Computed values

With DFT-HSE06, we obtain for Pb₄Si₃C in P3m1 a B_0 of 55 GPa.
With r2SCAN+D3(BJ)-ATM, we obtain for the calcium tin selenide Ca₂SnSe₄ in Pbam an effective mass of electrons of 0.29 m0.